First-principles data

| formula | space group | system | method | remark | isotropic ²⁷Al HFCC [MHz] | ²⁷Al anisotropic hyperfine constant b (A∥ = a + 2b) [MHz] |
|---|---|---|---|---|---|---|
| AlN | - | Hf dopant on an Al site paired with a Hf dopant on an Al site (Hf_{Al}–Hf_{Al}), charge 0, spin 1, about Cs symmetry, nucleus: Al with 4 N at 1.85 to 1.90 Å, 3.03 Å from the atom with the most spin | PBEsol on HSE06 geometries | the ground state is unsure; the isotropic part lacks core polarization | 9.38 | -0.53 |
| θ-Al2O3 | C2/m | Si on Al's site, charge 0, spin 1/2, on the Al site with 4 O at a mean 1.77 Å, about C1 symmetry, nucleus: Al with 4 O at 1.77 to 1.83 Å, 2.56 Å from the atom with the most spin | HSE06 hybrid DFT | this charge is never the stable one; the isotropic part lacks core polarization | 144 | 15.2 |